hexagonal MgFe$_{2}$ (P6$_{3}$/mmc, hexagonal) | DFT (r2SCAN) | D(E) averaged from about 0.4 eV below to about 0.4 eV above E$_{F}$: 0.694 states/eV per atom | spin polarization ratio near the Fermi energy: -49.88 % | maximum spin magnetic moment on a single atom: 2.740 Bohr magnetons
tetragonal CaNb$_{2}$Ru$_{3}$ (P4/mmm, tetragonal), Zr$_{Nb}$ defect, 1 of 8 replaced | PET-OMat-S (machine-learned potential) | substitutional energy: -0.71 eV
tetragonal Y$_{2}$RuAgC (P4/mmm, tetragonal), La$_{Y}$ defect, 1 of 12 replaced | DFT (PBEsol) | substitutional energy: 0.58 eV
LaSn2O6 (I-42m) | DFT (PBEsol) | volume: 14.3 Å³ per atom
cubic FeW$_{3}$ (Fm$\bar{3}$m, cubic) | DFT (PBEsol) (remark: without LO-TO splitting) | highest-frequency Γ mode without LO–TO splitting: 208 cm^-1
monoclinic MgZn$_{3}$Si$_{4}$N$_{8}$ (C2, monoclinic) | DFT (r2SCAN) | computed E$_{g}$: 3.76 eV
V2IrTe6 (C2/m) | DFT (PBEsol) | wavenumber of the lowest-lying optical phonon at the Brillouin zone centre (negative if imaginary): 68.30 cm^-1
trigonal RbGaPH (P3m1, trigonal) | r²SCAN+D3(BJ) | volume: 20.9 Å³ per atom
orthorhombic TaW$_{2}$Mo (Imm2, orthorhombic), V$_{Mo}^{0}$ defect, 36-atom supercell, referenced to the pure elements | BEEF-vdW (remark: doubtful: it includes the strain energy of another functional's geometry) | ΔE$_{f}$: 4.17 eV
cubic SrCaSi(110) surface (F$\bar{4}$3m, cubic), thickness t = 7.8 Å | GW (G0W0 from r²SCAN) | computed minimum vertical band gap: 1.006 eV
LaIrPd (Imma) | hybrid DFT (HSE06) | volume: 19.2 Å³ per atom
rock-salt scandium monoselenide (Fm$\bar{3}$m, cubic), Ti$_{Sc}$ defect, 1 of 16 replaced | PET-OMat-S (machine-learned potential) | substitutional energy: 1.37 eV